Simulation summary

monoclinic HfO2 in P2_1/c, no. 14, vacancy-H pair (V_{O}–H_{i}), charge -1, at a 4-fold site of O, C1 symmetry, local vibrational mode: the 3rd highest of 3 by HSE06 at r2SCAN's lattice (remark: may lie within the host's longitudinal optical band) => vibrational frequency in the harmonic approximation 865 cm⁻¹